Q: What does vdW-DF2 give for a neutral Y vacancy (4-fold site) in Y3Al2 (P4/mbm) (30-atom cell, Al-rich) (remark: doubtful: it includes the strain energy of another functional's geometry)?
A: The E_form is 1.08 eV.

Task: estimate the SevenNet-l3i5 (machine-learned potential) result for a neutral Pd vacancy (VPd) in CaPdAlSi₂ (I4̄m2, tetragonal) (vs. pure elements, 45 atoms/cell).
Answer: E_form 1.91 eV

Task: estimate the DFT-r2SCAN result for a neutral Pt vacancy (VPt) in RhPtGe (F4̄3m, cubic) (vs. pure elements, 24 atoms/cell).
Answer: E_form 1.68 eV

Task: estimate the DFT-HSE06 result for a neutral Au vacancy (Vac_{Au}) in V₂Co₂Au (P4/mbm, tetragonal) (vs. pure elements, 30 atoms/cell) (remark: doubtful: it includes the strain energy of another functional's geometry).
Answer: E_form 2.07 eV

Q: What does MACE-MPA-0 (machine-learned potential) give for a neutral Ti vacancy (VTi) in TiPd₂Zn₃ (P4mm, tetragonal) (vs. pure elements, 24 atoms/cell)?
A: The E_form is 1.22 eV.

Q: What does DFT-PBEsol give for neutral antisite In on the Ge sublattice (InGe) in Sr₃AuIn₃Ge₂ (P31m, trigonal) (vs. pure elements, 27 atoms/cell)?
A: The E_form is 0.66 eV.

Q: What does HSE06+D3(BJ) give for a neutral Se vacancy (VSe) (site 2 of 3) in Sb₆S₂Se₃Te₄ (P1, triclinic) (vs. pure elements, 30 atoms/cell) (remark: doubtful: it includes the strain energy of another functional's geometry)?
A: The E_form is 1.69 eV.

Q: What does DFT-HSE06 give for a neutral O vacancy (VO) (next to 2 In and 1 Sb) in MoIn₂SbO₈ (Cmmm, orthorhombic) (vs. pure elements, 24 atoms/cell) (remark: not the ground state)?
A: The E_form is 3.30 eV.

Task: estimate the DFT-HSE06 result for a neutral Au interstitial in MnAuO3 (P21/m) (30-atom cell, from the pure elements) (remark: not the ground state; doubtful: it includes the strain energy of another functional's geometry).
Answer: E_form 3.92 eV

Task: estimate the OFR2 result for a neutral Ti vacancy (VTi) in Ti₂W (P3̄m1, trigonal) (27-atom host supercell, Ti-rich regime) (remark: doubtful: it includes the strain energy of another functional's geometry).
Answer: E_form 2.91 eV

Task: estimate the r2SCAN+D3(BJ)-ATM result for a neutral interstitial B atom (Bᵢ) in V₂Ru (I4/mmm, tetragonal) (27-atom host supercell, Ru-rich regime).
Answer: E_form 1.83 eV

Q: What does DFT-HSE06 give for a neutral Zn vacancy (VZn) in HfZrMoZn (P4mm, tetragonal) (vs. pure elements, 32 atoms/cell) (remark: doubtful: it includes the strain energy of another functional's geometry)?
A: The E_form is 1.85 eV.

Task: estimate the DFT-r2SCAN result for a neutral Nb vacancy (VNb) (site 2 of 4) in Nb₁₅Ru (Pm3̄m, cubic) (32-atom host supercell, Nb-rich regime).
Answer: E_form 2.21 eV

Task: estimate the DFT-PBEsol result for a neutral Rh interstitial in SrRhGa6 (P4/mmm) (32-atom cell, from the pure elements).
Answer: E_form -0.67 eV

Q: What does rev-vdW-DF2 give for a neutral Pt vacancy (VPt) (next to 4 Al, 4 Mn and 4 Ti) in Ti₂MnPt₂PdAl₂ (P4̄m2, tetragonal) (vs. pure elements, 32 atoms/cell) (remark: doubtful: it includes the strain energy of another functional's geometry)?
A: The E_form is 2.72 eV.

Q: What does MACE-MPA-0 (machine-learned potential) give for a neutral N interstitial in CaPt2O4 (P42/mmc) (28-atom cell, from the pure elements)?
A: The E_form is 2.36 eV.

Task: estimate the MACE-MPA-0 (machine-learned potential) result for neutral antisite Pd on the Ni sublattice (PdNi) in MgScPdNi (F4̄3m, cubic) (vs. pure elements, 32 atoms/cell).
Answer: E_form -1.04 eV

Q: What does SevenNet-0 (machine-learned potential) give for a neutral Zn vacancy (VZn) (site 3 of 4) in CdZn₂Se₂Te (Cm, monoclinic) (vs. pure elements, 36 atoms/cell)?
A: The E_form is 1.87 eV.

Q: What does DFT-HSE06 give for neutral antisite Ir on the Rh sublattice (IrRh) in Ti₂Ir₃Rh₃ (P6̄m2, hexagonal) (vs. pure elements, 24 atoms/cell) (remark: doubtful: it includes the strain energy of another functional's geometry)?
A: The E_form is -0.07 eV.

Task: estimate the DFT-r2SCAN result for neutral antisite Ag on the Zn sublattice (AgZn) (site 2 of 3) in Ba₂MgAg₃Zn₄ (P4̄m2, tetragonal) (vs. pure elements, 30 atoms/cell) (remark: doubtful: the cells may differ in a second way, such as a distortion that only some of them made, so their differences needn't come from the stated change).
Answer: E_form -0.04 eV

Q: What does DFT-PBEsol give for a neutral W vacancy (VW) (site 1 of 2) in TaW₂CrN₄ (P1, triclinic) (vs. pure elements, 32 atoms/cell)?
A: The E_form is 0.15 eV.

Task: estimate the DFT-r2SCAN result for a neutral In vacancy (VIn) in YSc₂InN₄ (Cmmm, orthorhombic) (vs. pure elements, 32 atoms/cell).
Answer: E_form 5.85 eV

Task: estimate the DFT-r2SCAN result for a neutral Zn vacancy (VZn) in Pt₂NiZn (P4/mmm, tetragonal) (vs. pure elements, 32 atoms/cell) (remark: doubtful: the cells may be in different spin or electronic states, so their differences needn't come from the stated change).
Answer: E_form 1.37 eV

Task: estimate the mBEEF result for a neutral interstitial H atom (Hᵢ) in Tl₂HgSiTe₄ (I4̄2m, tetragonal) (vs. pure elements, 32 atoms/cell) (remark: doubtful: it includes the strain energy of another functional's geometry).
Answer: E_form 0.87 eV

Q: What does vdW-DF give for a neutral Zr vacancy (site 1 of 2) in Zr3MoRu2Si3 (Cm) (27-atom cell, from the pure elements) (remark: doubtful: it includes the strain energy of another functional's geometry)?
A: The E_form is 4.04 eV.

Task: estimate the r2SCAN+D3(BJ)-ATM result for a neutral Ra vacancy (VRa) in RaThN₂ (P6₃/mmc, hexagonal) (vs. pure elements, 32 atoms/cell) (remark: doubtful: it includes the strain energy of another functional's geometry).
Answer: E_form 3.50 eV

Q: What does PET-MAD-S 1.6 (machine-learned potential) give for a neutral Ge vacancy (VGe) (site 1 of 2) in Ni₂Ge (dinickel germanide) (P6̄2m, hexagonal) (27-atom host supercell, Ge-rich regime)?
A: The E_form is 2.12 eV.

Q: What does DFT (LDA) give for a neutral Rb vacancy (VRb) in CsRbCd₂P₂ (P3̄m1, trigonal) (vs. pure elements, 24 atoms/cell) (remark: doubtful: it includes the strain energy of another functional's geometry)?
A: The E_form is 2.24 eV.

Task: estimate the PET-OMat-S (machine-learned potential) result for neutral antisite Pt on the Ta sublattice (PtTa) in TiTaCo₄Pt₂ (Pmm2, orthorhombic) (vs. pure elements, 32 atoms/cell).
Answer: E_form 1.93 eV

Q: What does PET-OMAD-S (machine-learned potential) give for neutral antisite Mg on the Cu sublattice (MgCu) (next to 4 Cu, 4 Mg and 4 Pd) in Mg₂Pd₃Cu₃ (Pmmm, orthorhombic) (vs. pure elements, 32 atoms/cell)?
A: The E_form is -0.24 eV.

Task: estimate the MS-PBEl result for a neutral Ir vacancy (VIr) in Mg₃Ir₂RhSn₃ (P6̄2m, hexagonal) (vs. pure elements, 27 atoms/cell) (remark: doubtful: it includes the strain energy of another functional's geometry).
Answer: E_form 1.24 eV

Q: What does r2SCAN+D3(BJ)-ATM give for a neutral In vacancy (site 2 of 4) in In4Ga3BP8 (P2) (32-atom cell, from the pure elements)?
A: The E_form is 4.20 eV.